Calculated properties

Crystal & Space group & Method & Result \\
\hline
ScNi2B2C & I4/mmm & r2SCAN meta-GGA & density 5.42 g/cm^3; E_coh 6.07 eV per atom; Fermi-level density of states 0.542 per eV per atom \\
BaGe2O5 & No. 64 & r2SCAN meta-GGA & density 6.13 g/cm^3; E_hull (compound itself excluded from the hull) 29 meV/atom; E_coh 5.24 eV per atom \\